First-principles data

Formula & System & Theory & Remark & q_stable (EF = E_VBM of bixbyite In2O3) [e] & Equilibrium charge state (EF at the CBM of bixbyite-type In2O3) [e] \\
\hline
O at an interstitial site near the interface between (001)-oriented bixbyite In2O3 and an amorphous Al2O3 overlayer & layer: amorphous Al2O3, distance from interface 2: 0.4 Å, bonded atoms: 2 Al + 1 In (charge +2), 4 Al (charge -2) & HSE06 & one site in one model; shallow levels aren't counted; the defect moves or rebonds away from this site; its depth differs with its charge; a lower state of another sort isn't counted & 2 & -2 \\